Calculated properties

Within r²SCAN, an O atom (bonded to 2 In, 1 Ga and 1 Zn; to 2 In and 2 Zn without the defect; 2.20 Å from the defect) at an O vacancy (charge 0; the missing O was bonded to 2 In and 1 Ga; nearest metals In at 1.7 Å, In at 1.8 Å, Ga at 2.2 Å, Ga at 2.9 Å and In at 3.4 Å) in a-InGaZnO4 at a low density of 5.24 g/cm³ (remark: such values missed their lab check; a learned potential made the glass) is found to have a NQCC C_Q for ¹⁷O of -2.38 MHz and an EFG asymmetry parameter η of 0.83.